Simulation summary

monoclinic InGaZnO$_{4}$ (IGZO) in P2/m, S$_{O}$, Ga and Zn ordered in rows, charge +3, spin 1/2, on the O site with 3 In and 1 Zn at a mean 2.12 Å, about C1 symmetry, nucleus: In with 6 O at 2.14 to 2.23 Å, 4.22 Å from the atom with the most spin / PBEsol on HSE06 geometries (remark: this charge is never the stable one; the isotropic part lacks core polarization) / ¹¹⁵In isotropic hyperfine constant 49.8 MHz / ¹¹⁵In anisotropic HF coupling A$_{aniso}$ (A∥ = A$_{iso}$ + 2A_aniso) 7.86 MHz